Task: estimate the r²SCAN+rVV10 result for C35H27N3O2 (C2, monoclinic).
Answer: mean Bader basin volume (C) 10.5 Å³, mean Bader basin volume (H) 6.6 Å³, mean Bader basin volume (O) 13.2 Å³ and mean Bader basin volume (N) 15.7 Å³

Q: What does r²SCAN+rVV10 give for K3Li3MgBr8 (R-3m, rhombohedral)?
A: The mean Bader basin volume (K) is 21.3 Å³, the mean Bader basin volume (Li) is 4.0 Å³, the mean Bader basin volume (Mg) is 6.1 Å³ and the mean Bader basin volume (Br) is 40.4 Å³.

Task: estimate the r2SCAN result for HfNb2Ga (Cmcm, orthorhombic).
Answer: mean Bader basin volume (Hf) 16.5 Å³, mean Bader basin volume (Nb) 17.7 Å³ and mean Bader basin volume (Ga) 21.6 Å³

Task: estimate the r²SCAN+rVV10 result for C15H14ClN5O4 (C2/c, monoclinic).
Answer: mean Bader basin volume (C) 9.7 Å³, mean Bader basin volume (H) 5.6 Å³, mean Bader basin volume (O) 17.3 Å³, mean Bader basin volume (N) 13.2 Å³ and mean Bader basin volume (Cl) 5.5 Å³

Q: What does r2SCAN give for Y4RhAl3 (Pmm2, orthorhombic)?
A: The mean Bader basin volume (Y) is 18.3 Å³, the mean Bader basin volume (Rh) is 33.4 Å³ and the mean Bader basin volume (Al) is 28.5 Å³.

Task: estimate the r²SCAN+rVV10 result for C13H12N2O4S2 (P-1, triclinic).
Answer: mean Bader basin volume (C) 9.4 Å³, mean Bader basin volume (H) 6.6 Å³, mean Bader basin volume (O) 14.9 Å³, mean Bader basin volume (N) 15.5 Å³ and mean Bader basin volume (S) 24.9 Å³

Q: What does r2SCAN give for Y6Pd5Ga (Cmmm)?
A: The mean Bader basin volume (Y) is 15.8 Å³, the mean Bader basin volume (Pd) is 27.9 Å³ and the mean Bader basin volume (Ga) is 26.1 Å³.

Q: What does r2SCAN give for AgAu5Ga2 (Immm, orthorhombic)?
A: The mean Bader basin volume (Ag) is 17.1 Å³, the mean Bader basin volume (Au) is 19.1 Å³ and the mean Bader basin volume (Ga) is 13.3 Å³.

Q: What does r2SCAN give for Cs5Au4Cl (Immm, orthorhombic)?
A: The mean Bader basin volume (Cs) is 41.0 Å³, the mean Bader basin volume (Au) is 52.4 Å³ and the mean Bader basin volume (Cl) is 41.9 Å³.

Q: What does r2SCAN give for SrCa2Si3O9 (P-1)?
A: The mean Bader basin volume (Sr) is 17.6 Å³, the mean Bader basin volume (Ca) is 11.8 Å³, the mean Bader basin volume (Si) is 2.8 Å³ and the mean Bader basin volume (O) is 15.8 Å³.

Q: What does r²SCAN+U+rVV10 give for K2VBr4Cl2 (C2/m, monoclinic)?
A: The mean Bader basin volume (K) is 21.5 Å³, the mean Bader basin volume (V) is 8.9 Å³, the mean Bader basin volume (Br) is 35.3 Å³ and the mean Bader basin volume (Cl) is 28.9 Å³.

Q: What does r2SCAN give for LaFe4Si (Cmmm, orthorhombic)?
A: The mean Bader basin volume (La) is 20.0 Å³, the mean Bader basin volume (Fe) is 13.8 Å³ and the mean Bader basin volume (Si) is 18.1 Å³.

Task: estimate the r²SCAN+rVV10 result for CaY5Bi6 (C2/m, monoclinic).
Answer: mean Bader basin volume (Ca) 14.9 Å³, mean Bader basin volume (Y) 17.6 Å³ and mean Bader basin volume (Bi) 45.9 Å³

Q: What does r²SCAN+rVV10 give for C8H20F6N4O6PRh2 (P-1, triclinic)?
A: The mean Bader basin volume (N) is 14.2 Å³, the mean Bader basin volume (H) is 4.8 Å³, the mean Bader basin volume (Rh) is 13.0 Å³, the mean Bader basin volume (C) is 8.1 Å³, the mean Bader basin volume (P) is 2.1 Å³ and the mean Bader basin volume (O) is 15.2 Å³.

Task: estimate the r2SCAN result for Ca4MgAg3 (P4/mmm, tetragonal).
Answer: mean Bader basin volume (Ca) 15.9 Å³, mean Bader basin volume (Mg) 32.1 Å³ and mean Bader basin volume (Ag) 38.4 Å³

Q: What does r²SCAN+rVV10 give for TlYP2Se6 (P21)?
A: The mean Bader basin volume (Tl) is 29.6 Å³, the mean Bader basin volume (Y) is 15.6 Å³, the mean Bader basin volume (P) is 14.7 Å³ and the mean Bader basin volume (Se) is 30.8 Å³.

Q: What does r2SCAN give for PtZnIn (P-62m, hexagonal)?
A: The mean Bader basin volume (Pt) is 22.7 Å³, the mean Bader basin volume (Zn) is 12.8 Å³ and the mean Bader basin volume (In) is 17.1 Å³.

Task: estimate the r²SCAN+rVV10 result for C7H3AsF8N4S3 (P-1).
Answer: mean Bader basin volume (C) 9.7 Å³, mean Bader basin volume (H) 6.2 Å³, mean Bader basin volume (As) 5.0 Å³, mean Bader basin volume (N) 15.6 Å³, mean Bader basin volume (S) 17.2 Å³ and mean Bader basin volume (F) 14.8 Å³

Q: What does r2SCAN give for Li4ZnSeO6 (C2, monoclinic)?
A: The mean Bader basin volume (Li) is 2.9 Å³, the mean Bader basin volume (Zn) is 8.5 Å³, the mean Bader basin volume (Se) is 6.3 Å³ and the mean Bader basin volume (O) is 13.0 Å³.

Q: What does r2SCAN give for Sr4Au9Ga13 (P-6m2, hexagonal)?
A: The mean Bader basin volume (Sr) is 18.8 Å³, the mean Bader basin volume (Au) is 26.1 Å³ and the mean Bader basin volume (Ga) is 16.8 Å³.

Q: What does r²SCAN+rVV10 give for Cs2CaSnCl6 (Fm-3m, cubic)?
A: The mean Bader basin volume (Cs) is 40.9 Å³, the mean Bader basin volume (Ca) is 12.6 Å³, the mean Bader basin volume (Sn) is 20.8 Å³ and the mean Bader basin volume (Cl) is 34.9 Å³.

Task: estimate the r2SCAN result for KCa2ReN4 (Pmn21).
Answer: mean Bader basin volume (K) 19.7 Å³, mean Bader basin volume (Ca) 13.9 Å³, mean Bader basin volume (Re) 13.5 Å³ and mean Bader basin volume (N) 19.8 Å³

Task: estimate the r²SCAN+U result for BaNbV2O8 (P-3m1, trigonal).
Answer: mean Bader basin volume (Ba) 25.0 Å³, mean Bader basin volume (Nb) 9.4 Å³, mean Bader basin volume (V) 7.9 Å³ and mean Bader basin volume (O) 17.2 Å³

Q: What does r2SCAN give for Ca3MgCu (P21/m, monoclinic)?
A: The mean Bader basin volume (Ca) is 19.8 Å³, the mean Bader basin volume (Mg) is 63.0 Å³ and the mean Bader basin volume (Cu) is 33.8 Å³.